Computed values

a-HfO2 (6.7 OH/nm²), surface Hf atom (bonded to 7 O, and to O of the adsorbate; 3.7 Å below the adsorbate-free surface's top heavy atom) beside reacted HCOOH (split into CHO2 (on Hf) and H (on O)), 0.84 nm⁻² coverage by r2SCAN ΔSCF on r2SCAN+rVV10 geometries (remark: its lab check passed, but had no case like this; one small patch, and a learned potential made the glass; its calibration, in a metal, may not carry over; other products may be lower; less sure for a transition metal in a compound) → Hf 4f7/2 binding energy (referenced to the vacuum level of the adsorbate-free surface, calibrated to one measured line) 20.96 eV